At the DFT-PBEsol level, a (100) slab of TiMo₆ [Fmmm] (film 7.8 angstroms in thickness) shows a surface energy of 3.4 J/m2.

At the r2SCAN+SOC level, a (111) slab of L1₂-ordered Pd₃Ag (film 9.0 angstroms in thickness) (remark: doubtful: it includes the strain energy of another functional's geometry) shows a surface energy of 1.4 J/m2.